First-principles data

According to r2SCAN-L, KCd2InSe2S2 (space group Fmm2) has an atomic volume of 28.6 Å³/atom.